DFT results

When an O atom (bonded to 1 In and 2 Ga; 2.84 Å from the defect) at an O vacancy holding one H (charge +1; as H on metal; the missing O was bonded to 2 Ga and 1 Zn; nearest metals Ga at 1.7 Å, Zn at 2.2 Å, Ga at 2.9 Å, Ga at 3.0 Å and Zn at 3.3 Å) in In-Ga-Zn oxide (amorphous, 1:2:1 metal atomic ratio) is calculated with LAK on r²SCAN geometries (remark: such values missed their lab check; a learned potential made the glass; includes a lasting rearrangement of the glass), the quadrupole coupling C_Q of ¹⁷O is 5.61 MHz.

When an O atom (bonded to 3 In at 2.08 to 2.15 Å) in amorphous form of In$_2$O$_3$ (non-defective cell, melt-quench realization 6) is calculated with LAK on r²SCAN geometries (remark: such values missed their lab check; a learned potential made the glass), the quadrupole coupling C_Q of ¹⁷O is 3.47 MHz.

We ran r²SCAN on an O atom (bonded to 1 In and 2 Ga; 3.85 Å from the defect) at an O vacancy holding one H (charge -1; as H on metal; the missing O was bonded to 4 Ga; nearest metals Ga at 1.4 Å, Ga at 1.8 Å, Ga at 2.3 Å, Ga at 2.5 Å and Ga at 3.3 Å) in amorphous InGaO_x (In/Ga = 1/5) (remark: such values missed their lab check; a learned potential made the glass; it may ionize in a larger cell; metals trap two of the electrons, and in HSE06 such forms are almost never as stable as charge +1) and found that its quadrupole coupling C_Q of ¹⁷O is 4.83 MHz and its field-gradient asymmetry η is 0.41.

We ran r²SCAN on an O atom (bonded to 1 In and 2 Ga; 2.63 Å from the defect) at interstitial H (charge -1; as a hydroxyl; nearest metals Ga at 2.6 Å, Ga at 2.6 Å, In at 2.6 Å, Ga at 2.6 Å and In at 2.7 Å) in amorphous In-Ga-Zn oxide (In:Ga:Zn = 3:2:1) (remark: such values missed their lab check; a learned potential made the glass; it may ionize in a larger cell; metals trap two of the electrons, and in HSE06 such forms are almost never as stable as charge +1) and found that its quadrupole coupling C_Q of ¹⁷O is 5.34 MHz and its field-gradient asymmetry η is 0.69.

When an O atom (bonded to 1 Ga and 3 Zn; 3.30 Å from the defect) at an O vacancy holding two H (charge 0; as two H on metals; the missing O was bonded to 4 Zn; nearest metals Zn at 1.6 Å, Zn at 1.8 Å, Zn at 2.3 Å, Zn at 2.6 Å and Zn at 3.4 Å) in amorphous Ga-Zn oxide (Ga:Zn = 1:2) is calculated with r²SCAN (remark: such values missed their lab check; a learned potential made the glass), the quadrupole coupling C_Q of ¹⁷O is 2.63 MHz and the field-gradient asymmetry η is 0.61.

When an O atom (bonded to 4 In at 2.14 to 2.32 Å) in amorphous In-Ga oxide (In:Ga = 3:1) (defect-free, quenched sample 8) is calculated with LAK on r²SCAN geometries (remark: such values missed their lab check; a learned potential made the glass), the quadrupole coupling C_Q of ¹⁷O is -1.21 MHz.

We ran LAK on r²SCAN geometries on an O atom (bonded to 2 Ga and 1 Zn; 3.11 Å from the defect) at an O vacancy (charge 0; the missing O was bonded to 2 Ga and 1 Zn; nearest metals Ga at 1.4 Å, Ga at 1.6 Å, Zn at 2.4 Å, Ga at 3.1 Å and Ga at 3.3 Å) in amorphous GaZnO_x (Ga/Zn = 2/1) (remark: such values missed their lab check; a learned potential made the glass) and found that its quadrupole coupling C_Q of ¹⁷O is 3.96 MHz.

We ran r²SCAN on an O atom (bonded to 3 In; 2.91 Å from the defect) at an O vacancy with one H 3.1 Å away (charge -1; as H on metal; the missing O was bonded to 3 In; the metals nearest to the vacant site are In at 1.5 Å, In at 2.1 Å, In at 2.4 Å, Zn at 2.4 Å and In at 3.6 Å) in amorphous InZnO_x (In/Zn = 2/1) (remark: such values missed their lab check; a learned potential made the glass; it may ionize in a larger cell; metals trap two of the electrons, and in HSE06 such forms are almost never as stable as charge +1; includes a lasting rearrangement of the glass) and found that its quadrupole coupling C_Q of ¹⁷O is 5.41 MHz and its field-gradient asymmetry η is 0.54.

When an O atom (bonded to 2 In and 2 Zn at 1.95 to 2.28 Å) in amorphous InZnO_x (In/Zn = 1/2) (non-defective cell, melt-quench realization 7) is calculated with LAK on r²SCAN geometries (remark: such values missed their lab check; a learned potential made the glass; the sign means little, as η is near 1), the quadrupole coupling C_Q of ¹⁷O is -2.86 MHz.

When an O atom (bonded to 1 In and 3 Zn; 3.03 Å from the defect) at an O vacancy (charge 0; the missing O was bonded to 2 In and 2 Zn; nearest metals In at 1.2 Å, Zn at 2.0 Å, In at 2.5 Å, Zn at 2.7 Å and Zn at 3.6 Å) in amorphous InZnO_x (In/Zn = 1/5) is calculated with LAK on r²SCAN geometries (remark: such values missed their lab check; a learned potential made the glass), the quadrupole coupling C_Q of ¹⁷O is 1.98 MHz.

When an O atom (bonded to 3 Ga; 3.23 Å from the defect) at an O vacancy with one H 3.0 Å away (charge -1; as H on metal; the missing O was bonded to 3 Ga; the metals nearest to the vacant site are Ga at 1.0 Å, Ga at 1.8 Å, Ga at 2.5 Å, Ga at 3.0 Å and Ga at 3.2 Å) in amorphous form of Ga$_2$O$_3$ is calculated with HSE06 on r²SCAN geometries (remark: such values missed their lab check; a learned potential made the glass; metals trap two of the electrons; includes a lasting rearrangement of the glass; the sign means little, as η is near 1), the quadrupole coupling C_Q of ¹⁷O is 4.44 MHz.

We ran LAK on r²SCAN geometries on an O atom (bonded to 1 In and 2 Zn; to 1 In, 1 Ga and 2 Zn without the defect; 2.81 Å from the defect) at an O vacancy holding one H (charge -1; as H on metal; the missing O was bonded to 1 In, 1 Ga and 1 Zn; nearest metals Ga at 1.8 Å, Zn at 2.5 Å, In at 2.6 Å, Zn at 3.0 Å and In at 3.5 Å) in In-Ga-Zn oxide (amorphous, 4:2:3 metal atomic ratio) (remark: such values missed their lab check; a learned potential made the glass; it may ionize in a larger cell; metals trap two of the electrons, and in HSE06 such forms are almost never as stable as charge +1) and found that its quadrupole coupling C_Q of ¹⁷O is 3.54 MHz.

We ran r²SCAN on an O atom (bonded to 2 In and 2 Ga; 3.16 Å from the defect) at an O vacancy holding one H (charge +1; as H on metal; the missing O was bonded to 3 Ga; nearest metals Ga at 1.6 Å, Ga at 2.8 Å, Ga at 2.9 Å, In at 3.1 Å and Ga at 3.5 Å) in amorphous InGaO_x (In/Ga = 1/2) (remark: such values missed their lab check; a learned potential made the glass; the sign means little, as η is near 1) and found that its quadrupole coupling C_Q of ¹⁷O is 1.78 MHz and its field-gradient asymmetry η is 0.94.

We ran r²SCAN on an O atom (bonded to 1 In, 2 Ga and 1 Zn; 2.17 Å from the defect) at an O vacancy holding two H (charge +2; as one H on metal and a hydroxyl; the missing O was bonded to 2 Ga and 2 Zn; nearest metals Zn at 1.5 Å, Ga at 1.9 Å, Zn at 2.2 Å, Ga at 2.3 Å and Ga at 3.3 Å) in In-Ga-Zn oxide (amorphous, 1:3:2 metal atomic ratio) (remark: such values missed their lab check; a learned potential made the glass) and found that its quadrupole coupling C_Q of ¹⁷O is 4.76 MHz and its field-gradient asymmetry η is 0.52.

When an O atom (bonded to 4 In; 3.99 Å from the defect) at interstitial H (charge +1; as a hydroxyl; nearest metals In at 2.6 Å, In at 2.7 Å, In at 2.7 Å, In at 2.8 Å and In at 2.8 Å) in amorphous InZnO_x (In/Zn = 5/1) is calculated with LAK on r²SCAN geometries (remark: such values missed their lab check; a learned potential made the glass), the quadrupole coupling C_Q of ¹⁷O is 4.23 MHz.

We ran r²SCAN on an O atom (bonded to 4 Zn; 3.13 Å from the defect) at an O vacancy (charge +2; the missing O was bonded to 1 Ga and 3 Zn; nearest metals Zn at 2.3 Å, Zn at 2.4 Å, Zn at 2.5 Å, Ga at 3.1 Å and Zn at 3.4 Å) in amorphous GaZnO_x (Ga/Zn = 1/5) (remark: such values missed their lab check; a learned potential made the glass; includes a lasting rearrangement of the glass; the sign means little, as η is near 1) and found that its quadrupole coupling C_Q of ¹⁷O is 1.43 MHz and its field-gradient asymmetry η is 0.95.

We ran r²SCAN with semicore states on an O atom (bonded to 2 In and 1 Zn at 1.91 to 2.14 Å) in In-Ga-Zn oxide (amorphous, 10:1:1 metal atomic ratio) (non-defective cell, melt-quench realization 6) (remark: such values missed their lab check; a learned potential made the glass) and found that its quadrupole coupling C_Q of ¹⁷O is -2.85 MHz.

We ran LAK on r²SCAN geometries on an O atom (bonded to 3 Zn; 4.00 Å from the defect) at an O vacancy with two H 3.6 and 3.9 Å away (charge +2; as one H on metal and a hydroxyl; the missing O was bonded to 1 In and 3 Zn; the metals nearest to the vacant site are Zn at 1.7 Å, Zn at 2.2 Å, Zn at 2.2 Å, In at 2.5 Å and Zn at 3.0 Å) in amorphous In-Ga-Zn oxide (In:Ga:Zn = 2:1:3) (remark: such values missed their lab check; a learned potential made the glass) and found that its quadrupole coupling C_Q of ¹⁷O is -1.97 MHz.

We ran LAK on r²SCAN geometries on an O atom (bonded to 2 In and 1 Zn; 2.94 Å from the defect) at an O vacancy with one H 2.4 Å away (charge -1; as H on metal; the missing O was bonded to 2 Ga and 1 Zn; the metals nearest to the vacant site are Zn at 1.4 Å, Ga at 1.4 Å, Ga at 2.0 Å, Zn at 3.4 Å and Zn at 3.7 Å) in amorphous InGaZnO$_4$ generated with a cooling rate of 3 K/ps (remark: such values missed their lab check; a learned potential made the glass; it may ionize in a larger cell; metals trap two of the electrons, and in HSE06 such forms are almost never as stable as charge +1) and found that its quadrupole coupling C_Q of ¹⁷O is 5.59 MHz.

We ran r²SCAN on an O atom (bonded to 3 Ga and 1 Zn; to 2 Ga and 1 Zn without the defect; 2.33 Å from the defect) at an O vacancy holding two H (charge +2; as one H on metal and a hydroxyl; the missing O was bonded to 2 Ga and 1 Zn; nearest metals Ga at 1.7 Å, Ga at 1.9 Å, Zn at 2.3 Å, Zn at 2.7 Å and Ga at 3.4 Å) in amorphous Ga-Zn oxide (Ga:Zn = 1:1) (remark: such values missed their lab check; a learned potential made the glass) and found that its quadrupole coupling C_Q of ¹⁷O is -3.83 MHz and its field-gradient asymmetry η is 0.17.

We ran LAK on r²SCAN geometries on an O atom (bonded to 2 In and 1 Ga at 1.81 to 2.18 Å) in amorphous InGaO_x (In/Ga = 2/1) (non-defective cell, melt-quench realization 3) (remark: such values missed their lab check; a learned potential made the glass) and found that its quadrupole coupling C_Q of ¹⁷O is 4.95 MHz.

When an O atom (bonded to 1 In and 3 Ga; to 1 In and 2 Ga without the defect; 2.90 Å from the defect) at an O vacancy holding one H (charge -1; as H on metal; the missing O was bonded to 2 Ga; nearest metals Ga at 1.9 Å, Ga at 2.3 Å, Zn at 2.6 Å, Ga at 2.9 Å and Zn at 3.0 Å) in In-Ga-Zn oxide (amorphous, 1:4:1 metal atomic ratio) is calculated with HSE06 on r²SCAN geometries (remark: such values missed their lab check; a learned potential made the glass; metals trap two of the electrons, and in HSE06 such forms are almost never as stable as charge +1), the quadrupole coupling C_Q of ¹⁷O is -2.30 MHz.

We ran LAK on r²SCAN geometries on an O atom (bonded to 2 In and 2 Ga at 1.82 to 2.59 Å) in In-Ga-Zn oxide (amorphous, 2:3:1 metal atomic ratio) (non-defective cell, melt-quench realization 8) (remark: such values missed their lab check; a learned potential made the glass) and found that its quadrupole coupling C_Q of ¹⁷O is -3.95 MHz.

When an O atom (bonded to 3 In at 2.07 to 2.12 Å) in In-Ga-Zn oxide (amorphous, 2:1:2 metal atomic ratio) (non-defective cell, melt-quench realization 6) is calculated with LAK on r²SCAN geometries (remark: such values missed their lab check; a learned potential made the glass), the quadrupole coupling C_Q of ¹⁷O is 4.61 MHz.